Simulation summary

| formula | symmetry | functional | result |
|---|---|---|---|
| CsBiTa2O7 | Pmc21 | HSE06 | calculated VBM–CBM gap 4.69 eV |
| Ba$_2$HfO$_4$ | Pnma | r2SCAN | net magnetization 0.00 μB per atom |
| CHf$_4$N$_2$S$_2$ | R$\bar{3}$m | r2SCAN | crystal density 10.33 g/cm^3; ΔE vs. competing phases 34 meV atom⁻¹; energy of cohesion 7.13 eV per atom; N(E$_F$) 0.06 per eV per atom |
| Al$_{16}$Cu$_9$ | Fm$\bar{3}$m | r2SCAN | volume per atom 15.2 Å^3/atom |
| NaTi3N4 | C2/m | r2SCAN | modulus of rigidity (G) 168 GPa; elastic modulus (E) 399 GPa |
| α-magnesium pyrophosphate | - | r2SCAN | formation energy per atom -2.77 eV per atom |
| KIO2F2 | P-421m | HSE06 | calculated smallest valence-to-conduction band separation at the same k-point 5.79 eV |
| ordered PSBr$_{0.5}$Cl$_{0.5}$ | Pm | r²SCAN+D4 | net magnetization 0.00 μB per atom |
| BaIrN | P4$_2$/mmc | the learned potential PET-MAD, at its own relaxed structure and not DFT's | MLIP-relaxed volume 21.04 Å^3/atom; E$_f$ (MLIP energies, MLIP-relaxed geometries) -0.621 eV per atom; ML-potential decomposition energy (negative if stable, all structures relaxed with the same potential) -55 meV atom⁻¹ |
| Ti2MoTc | Fm-3m | PBEsol | square-wire resistivity ρ (w = 8 nm, T = 300 K) 21.0 μΩ·cm |
| BaGe$_2$Mg$_2$O$_7$ | Cmcm | a learned potential, quasi-harmonic to first order, on a structure that the potential relaxed and DFT didn't | α$_L$ (directional avg., 300 K, ML potential) 1.1 ppm/°C; Grüneisen parameter γ at 300 K (MLIP) 0.14; thermal pressure coefficient at 300 K from a machine-learning potential 0.28 MPa/K; lattice thermal expansion coefficient (1/a)(da/dT) at 300 K with an ML potential 7.9 ppm/°C; MLIP-predicted axial thermal expansion coefficient α$_b$ at 300 K -19.4 ppm/°C; thermal expansion coefficient along the c axis at 300 K from a machine-learned potential 14.9 ppm/°C |
| InTeCl | C2/m | optB86b-vdW | volume per atom 32.8 Å^3/atom |